First-principles data

| Compound | System | Theory | Remark | Mean reaction energy per molecule [eV] | Reaction energy of putting back the most weakly held molecule [eV] |
|---|---|---|---|---|---|
| clean Ru(0001) | full inhibitor layer of phenol (bound by phenol → C6H5O* + ½ H2), grafting density 2.5 molecules/nm², 1.57 nm² simulation cell | optB88-vdW//r²SCAN+rVV10 | r2SCAN+rVV10 missed its lab check on layers' densities and losses | -2.28 | -1.74 |
| amorphous SiO₂ with 4.1 OH/nm² | full inhibitor layer of CF3COOH (bound by CF3COOH + OH* → C2O2F3* + H2O), grafting density 3.4 molecules/nm², 1.45 nm² simulation cell | rev-vdW-DF2//r²SCAN+rVV10 | r2SCAN+rVV10 missed its lab check on layers' densities and losses; one patch of a glass that a learned potential made; the slab has a lower form | 0.19 | 0.35 |
| clean Cu(111) | full inhibitor layer of (dimethylamino)dimethyl(octyl)silane (bound by SiMe2(nOct)(NMe2) → SiC12H28N* + ½ H2), grafting density 1.3 molecules/nm², 1.48 nm² simulation cell | RPBE//r²SCAN+rVV10 | r2SCAN+rVV10 missed its lab check on layers' densities and losses | 2.29 | 2.30 |
| clean W(110) | full inhibitor layer of butylphosphonic acid (bound by BuPO3H2 → PC4H10O3* + ½ H2), grafting density 5.4 molecules/nm², 1.48 nm² simulation cell | rev-vdW-DF2//r²SCAN+rVV10 | r2SCAN+rVV10 missed its lab check on layers' densities and losses; its electronic state is in doubt | -2.66 | -2.17 |
| pristine (100) surface of TiN | full inhibitor layer of benzenethiol (bound by PhSH → C6H5S* + ½ H2), grafting density 2.8 molecules/nm², 1.78 nm² simulation cell | RPBE//r²SCAN+rVV10 | r2SCAN+rVV10 missed its lab check on layers' densities and losses | -0.24 | -0.13 |
| amorphous Al₂O₃ with 7.2 OH/nm² | full inhibitor layer of benzoic acid (bound by PhCOOH + OH* → C7H5O2* + H2O), grafting density 4.5 molecules/nm², 1.11 nm² simulation cell | r²SCAN+rVV10 | this method missed its lab check on layers' densities and losses; one patch of a glass that a learned potential made; the slab has a lower form | -0.68 | -0.71 |
| non-crystalline Si₃N₄ with 4.3 surface NH₂ and 4.3 surface NH per square nanometer | full inhibitor layer of ethanol (bound by EtOH → C2H5O* + H*, opening a bond of the surface), grafting density 1.7 molecules/nm², 1.16 nm² simulation cell | HSE06-D3(BJ)//r²SCAN+rVV10 | r2SCAN+rVV10 missed its lab check on layers' densities and losses; one more molecule would fit; one patch of a glass that a learned potential made; sensitive to the site; the slab has a lower form; this layer may not form | -1.62 | -1.51 |
| bare Mo(110) | full inhibitor layer of (dimethylamino)dimethyl(octyl)silane (bound by SiMe2(nOct)(NMe2) → SiC12H28N* + ½ H2), 1.54 nm² cell, 2.6 molecules per nm² | RPBE//r²SCAN+rVV10 | r2SCAN+rVV10 missed its lab check on layers' densities and losses | 1.72 | 2.90 |